[ωB97M(2)//PBE0-D3(BJ)] gas-phase reaction TeH(OEt) → Te + EtOH (remark: not checked against measurements; spin-orbit coupling is treated only roughly): reaction enthalpy at 298 K = 49.4 kJ/mol